Simulation summary

Task: estimate the r²SCAN on r²SCAN+rVV10 geometries result for a surface Al atom (bonded to F and 4 O, and to S of the adsorbate; 1.7 Å below the adsorbate-free surface's top heavy atom) beside intact adsorbed EtSH on amorphous Al2O3 with 7.2 F atoms/nm² (at a coverage of 0.90/nm²) (remark: one small patch, and a learned potential made the glass; the surface is metastable, as it has a lower form; a bond of the surface opens).
Answer: Bader charge of Al (ground state) 2.50 e and Bader charge of Al (with the core hole, counting its charge) 2.84 e